- rhombohedral CaTl4F6 [R-3, No. 148]: HSE theoretical energy gap 4.2 eV
- beta-lithium metatitanate: r2SCAN+U harmonic volumetric heat capacity at 298 K (r2SCAN+U) 3.49 MJ/(m³·K)
- trigonal Mo3InLiO8 [P3m1, No. 156]: r2SCAN+U 4-phonon to total scattering rate ratio τ_4ph⁻¹/τ_tot⁻¹ for heat-carrying modes (phonon BTE, r2SCAN+U, 300 K) 3 %, largest principal value of the r2SCAN+U BTE lattice thermal conductivity tensor at 300 K 18.59 W/(m·K), Λ_50 (r2SCAN+U phonon BTE, 300 K) 71.1 nm, average lattice thermal conductivity of the isotopically pure crystal at 300 K (BTE, r2SCAN+U) 16.26 W/(m·K)
- tetragonal TiSr2BaO5 [P4/mmm, No. 123]: r2SCAN, of the electrons alone, at long wavelengths index of refraction (n) 2.081, double refraction 0.038
- tetragonal MoHfP [I4/mmm, No. 139]: r2SCAN, for the best-conducting or the mean polarisation lowest plasmon energy (best-conducting or mean polarization) 21.38 eV
- monoclinic PtPdP4 [P21/c, No. 14]: r²SCAN net magnetic moment μ 0.0 μB/atom
- trigonal ScY3CaSi3 [P-31m, No. 162]: GGA-PBEsol density 3.92 g cm⁻³, density of states at the Fermi level 0.69 per eV per atom
- rhombohedral Ti3AgS6 [R-3, No. 148]: r2SCAN+rVV10 smallest eigenvalue of the plasma frequency tensor 1.30 eV, solar absorptance of a flat surface 65 %, localised surface plasmon Q factor (−ε_1/ε_2) for 633 nm light 0.00, reflectance at 633 nm 33 %
- orthorhombic Zn2HgS3 [Imm2, No. 44]: HSE theoretical energy gap 2.1 eV
- CsNaTiO3 [Cmcm]: r²SCAN ion-clamped dielectric constant 3.42, minimum optical phonon frequency at q = 0 41 cm^-1, highest Γ-point phonon frequency including LO–TO splitting 847 cm^-1, mean wavenumber of the polar vibrational modes 185 cm^-1, ε_ionic 7.3
- orthorhombic NiLu [Pnma, No. 62]: r²SCAN solar absorptance of a flat surface 39 %, localised surface plasmon Q factor (−ε_1/ε_2) for 633 nm light 0.22, reflectance at 633 nm 59 %, daylight transmittance at a film thickness of 10 nm 24 %, polarization-dependent reflectance difference (633 nm) 4 points, avg. imaginary dielectric constant from band-to-band transitions (800–2500 nm) 40.5
- α-PbO2-type magnesium difluoride: r²SCAN density 3.22 g cm⁻³, decomposition energy ΔE_d (compound minus competing phases) 7 meV per atom, E_coh per atom 4.98 eV atom⁻¹ [measured: MgF2 (P42/mnm): cohesive energy 5.08 eV per atom; MgF2 (sellaite, P42/mnm): density 3.18 g/cm³]